AlGa5N4P2 in P3m1, no. 156, -4.5% biaxial strain in the (0001) plane, other dimensions held by GGA-PBE => average DOS within approximately ±0.4 eV of the Fermi level 0.098 states/eV per atom, energy difference ΔE with respect to the unstrained lattice 57.39 meV per atom, average in-plane stress (tensile positive) -15.25 GPa
NbO8Ta2Ti in Immm, no. 71, +1% uniaxial strain along [100] by GGA-PBEsol => average DOS within approximately ±0.4 eV of the Fermi level 0.545 states/eV per atom, energy difference ΔE with respect to the unstrained lattice 0.714 meV per atom, σ (uniaxial, tension positive) 1.974 GPa
HfNb3O8 in R-3m, no. 166 by PW91 => average DOS within approximately ±0.4 eV of the Fermi level 0.567 states/eV per atom
NbO8Ti2W in Cm, no. 8, +0.5% biaxial strain in the (001) plane by GGA-PBEsol => average DOS within approximately ±0.4 eV of the Fermi level 0.239 states/eV per atom, energy difference ΔE with respect to the unstrained lattice 0.682 meV per atom, average in-plane stress (tensile positive) 1.919 GPa
Hf3Si8Ti5 in Pmm2, no. 25 by r2SCAN+rVV10 => average DOS within approximately ±0.4 eV of the Fermi level 0.470 states/eV per atom
Cu2HfIn2O8Sn in Imm2, no. 44 by LDA => average DOS within approximately ±0.4 eV of the Fermi level 0.357 states/eV per atom, spin polarization ratio near the Fermi energy -18.65 %, maximum local spin moment 0.113 Bohr magnetons
CaO4Ti2 in Cmcm, no. 63, +0.8% uniaxial strain along [010] by PBEsol+U => average DOS within approximately ±0.4 eV of the Fermi level 0.373 states/eV per atom
Co3Pd in Imm2, no. 44, spins ferromagnetic by GGA-PBE => average DOS within approximately ±0.4 eV of the Fermi level 1.011 states/eV per atom, spin polarization ratio near the Fermi energy -70.08 %, maximum local spin moment 1.840 Bohr magnetons
CoNi3Si8 in C2/m, no. 12, -0.5% uniaxial strain along [010] by GGA-PBEsol => average DOS within approximately ±0.4 eV of the Fermi level 0.200 states/eV per atom, energy difference ΔE with respect to the unstrained lattice 0.222 meV per atom, σ (uniaxial, tension positive) -1.028 GPa
Cu5Mo in R-3c, no. 167 by LDA => average DOS within approximately ±0.4 eV of the Fermi level 0.764 states/eV per atom
Fe in I4/mmm, no. 139, -3.6% biaxial strain in the (110) plane by GGA-PBE => average DOS within approximately ±0.4 eV of the Fermi level 1.334 states/eV per atom, Γ-point frequency of the computational cell's topmost phonon branch 281.2 cm-1, maximum local spin moment 1.373 Bohr magnetons, energy difference ΔE with respect to the unstrained lattice 22.16 meV per atom, average in-plane stress (tensile positive) -10.32 GPa; vs experimental value: unstrained Fe (γ, Fm-3m): ordered moment 0.7 μB (for Fe, neutron diffraction)
ZrSi5Ge5C in Cm by GGA-PBEsol => average DOS within approximately ±0.4 eV of the Fermi level 0.132 states/eV per atom
HfO8Ti2V in Cmm2, no. 35, -0.5% biaxial strain in the (100) plane by optB86b-vdW (remark: doubtful: the average over energy may be far from the value at the Fermi level itself, and can even change the other way) => average DOS within approximately ±0.4 eV of the Fermi level 0.281 states/eV per atom
Mo4S3Te5 in Pm, no. 6, -1.5% biaxial strain in the (001) plane by vdW-DF-cx => average DOS within approximately ±0.4 eV of the Fermi level 0.387 states/eV per atom
BiPtSb in R3, no. 146, -1.5% biaxial strain in the (0001) plane, other dimensions held by LAK => average DOS within approximately ±0.4 eV of the Fermi level 0.191 states/eV per atom
Co9NbTa2 in P4/mmm, no. 123, +0.75% uniaxial strain along [110] by GGA-PBE => average DOS within approximately ±0.4 eV of the Fermi level 1.083 states/eV per atom, energy difference ΔE with respect to the unstrained lattice 0.723 meV per atom, σ (uniaxial, tension positive) 2.696 GPa